First-principles data

With DFT (r2SCAN), we obtain for CaMg6Ag4 in #187 a K0 of 52 GPa.

Calculations on Zn8Ga6Al in R-3 with DFT (r2SCAN) yield an optical absorption per unit volume of a small spherical particle in water between 400 and 700 nm of 4.1 μm²/μm³ and an optical absorption per unit volume of a small spherical particle in water between 700 and 1350 nm of 1.3 μm²/μm³.